First-principles data

Formula & Symmetry & Functional & Result \\
\hline
Mg2RhGe & P63/mmc & r2SCAN meta-GGA & net magnetic moment 0.0 μB per atom \\
Na$_2$SnBi & P4/mmm, tetragonal & r²SCAN+rVV10 & bulk modulus 33 GPa \\
Be$_2$SnGeP$_4$ & I$\bar{4}$, tetragonal & HSE06 hybrid DFT & complexity factor of the holes in HSE06 1.2; hole mass in HSE06, in the lightest direction 0.39 mₑ; hole mass in HSE06, in the heaviest direction 0.43 mₑ; least vertical distance from the holes' band to the next, near its edge, in HSE06 0.06 eV; assured complexity factor of the holes in HSE06 1.2; assured density-of-states mass of the holes in HSE06 0.46 mₑ \\
BaAg$_2$Te$_2$ & Pnma, orthorhombic & r²SCAN+rVV10 & formation energy -0.9 eV per atom \\